| Formula | Symmetry | System | Method | Remark | Result |
|---|---|---|---|---|---|
| In$_{5}$GaTeSe$_{5}$ | P3m1 | neutral H$_{\mathrm{i}}$, 36-atom cell, from the pure elements | r2SCAN+D3(BJ) | - | formation enthalpy 1.89 eV |
| ScNbSi | I4/mmm | - | mBEEF | doubtful: it includes the strain energy of another functional's geometry | formation enthalpy -0.61 eV per atom |
| Pt4SSe7 | P3m1 | Sb substituting for Pt (site 4 of 4), 1 in 12 | GFN1-xTB (tight binding) | doubtful: it relaxed to a cell whose proportions differ from the given one's by over 8% | DOS within ~0.4 eV of E$_{F}$ 0.451 states/eV per atom |
| YSc3O6 | Pmn21 | - | LAK | doubtful: it includes the strain energy of another functional's geometry | mixing enthalpy with respect to Pnma Sc$_{2}$O$_{3}$ and Pnma Y$_{2}$O$_{3}$ 56.48 meV per atom |
| Ta$_{3}$Mo$_{5}$ | I4mm | vanadium on the Ta site (next to 8 Mo and 6 Ta), 1 in 12 | optB88-vdW | doubtful: it includes the strain energy of another functional's geometry | ΔE$_{sub}$ 0.27 eV |
| ordered CdS$_{0.5}$Te$_{0.5}$ | Pmn2$_{1}$ | (100) facet, 8.7 Å film | DFT-PBEsol | - | E$_{vac}$ − E$_{CBM}$ 4.06 eV |
| Co$_{5}$Si$_{3}$ | Cmmm | - | DFT (LDA) | doubtful | formation enthalpy -0.62 eV per atom |
| TaMo2S3Se3 | Cm | - | HISS | - | DOS within ~0.2 eV of E$_{F}$ 0.228 states/eV per atom |
| boron monoselenide | R3m | 2D sheet, 4 layers | HISS | - | E$_{vac}$ − E$_{CBM}$ 2.72 eV |
| LiCrSe2 | - | (11-20) film, about 7 Å thick ({110} on the underlying cubic axes), with K for the outermost Li | PBEsol+DMFT | - | calculated E$_{gap}$ 0.00 eV |
| Cd$_{7}$HgS$_{4}$Se$_{4}$ | P1 | neutral V$_{\mathrm{Cd}}$ (site 3 of 7), 32-atom cell, from the pure elements | PET-MAD-S 1.6 (machine-learned potential) | - | formation enthalpy 3.74 eV |
| Cs2IrClBr5 | I4mm | (100) surface, 11.0 Å film | r2SCAN+D3(BJ)-ATM | - | E$_{vac}$ − E$_{CBM}$ 6.02 eV |
| Y$_{2}$AgZn$_{4}$Al$_{3}$ | P$\bar{4}$m2 | neutral V$_{\mathrm{Zn}}$ (site 3 of 3), 30-atom cell | optB88-vdW | - | DOS within ~0.4 eV of E$_{F}$ 0.478 states/eV per atom |
| CaBi | P6$_{3}$/mmc | (10$\bar{1}$0) facet, 16.8 Å film | DFT-HSE06 | doubtful | work function 2.91 eV |
| V$_{16}$SiC$_{4}$ | C2/m | - | DFT-r2SCAN | - | DOS within ~0.4 eV of E$_{F}$ 0.723 states/eV per atom |
| In3GaAl4N2P6 | Cm | - | DFT-r2SCAN | - | volumetric mass density 3.842 g/cm^3; average nearest-neighbor distance ⟨d$_{NN}$⟩ 2.277 Å; unit-cell edge length a 26.06 Å; unit cell dimension b 3.816 Å; c lattice constant 6.612 Å; lattice angle β of the conventional cell 104.7 deg |